PBEsol gives alpha-NaFeO2-type BiKS₂ an E_f of -0.84 eV atom⁻¹.
PBE gives CuAlTe2 in I-42d an E_f of -0.34 eV atom⁻¹.
LDA gives Sb₂SeSI₂ in Pmc2₁ (remark: doubtful: it includes the strain energy of another functional's geometry) an E_f of -0.52 eV atom⁻¹.
MACE-MPA-0 (machine-learned potential) gives YLaLu₂B₁₆ in Pm an E_f of -0.57 eV atom⁻¹.
PBE predicts that ordered Sr₀.₅Ca₁.₅AsH in Fmmm has an E_f of -0.88 eV atom⁻¹.
rev-vdW-DF2 predicts that ordered Hf₀.₇₅Zr₀.₂₅Se₂ in C2/m has an E_f of -1.37 eV atom⁻¹.
PET-OMat-S (machine-learned potential) predicts that ordered PtGe₀.₁₂₅Si₀.₈₇₅ in Pm has an E_f of -0.64 eV atom⁻¹.
PBE+D3(BJ) gives a 2D sheet of HfSeTe in P3m1 (1-layer) an E_f of -0.95 eV atom⁻¹.
r2SCAN+rVV10 predicts that ordered LaNi₄Al₀.₅Ga₀.₅ in P6̄m2 (remark: doubtful: it includes the strain energy of another functional's geometry) has an E_f of -0.38 eV atom⁻¹.
PBE predicts that monoclinic AlGaO₃ in C2/m (remark: doubtful: it includes the strain energy of another functional's geometry) has an E_f of -2.37 eV atom⁻¹.
rVV10 predicts that ordered FePS₁.₅Se₁.₅ in Cm has an E_f of -0.19 eV atom⁻¹.
SevenNet-0 (machine-learned potential) predicts that AgCu5I6 in Pm has an E_f of -0.28 eV atom⁻¹.
r2SCAN+rVV10 gives ordered IrAl₀.₂₅Ga₀.₇₅ in Im3̄m an E_f of -0.60 eV atom⁻¹.
PBE+D3(BJ) gives a sheet of NbW2S3Se3 in Cm (1 layer) an E_f of -0.73 eV atom⁻¹.
LDA gives Ni₂PdPtSi₂ in P3m1 an E_f of -0.54 eV atom⁻¹.
In the lab, BP (phase not stated) shows a formation enthalpy of -27.6 kcal/mol (298 K, crystalline, fluorine bomb calorimetry). SevenNet-l3i5 (machine-learned potential) predicts that BP in R3̄m has an E_f of -0.36 eV atom⁻¹.